DFT results

compound & method & remark & segregation energy from its most stable site in bulk Ti (negative if bound) [eV] \\
\hline
O migration along the hcp Ti (11-21)[1-100] symmetric tilt GB & r²SCAN & this method missed its lab check & 0.05 \\